Calculated properties

clean Mo(110), surface Mo atom (bonded to 10 Mo, and to F of the adsorbate; 0.1 Å above the adsorbate-free surface's top heavy atom; one of 3 alike) beside intact adsorbed HfF4, adsorbed at a surface density of 0.89 × 10¹⁴ per cm² by r2SCAN on r2SCAN+rVV10 geometries => Bader charge of Mo (ground state) 0.24 e, Bader charge of Mo (with the core hole, counting its charge) -0.19 e, range of the initial-state Mo 3d5/2 shifts over the like atoms (highest less lowest) 0.18 eV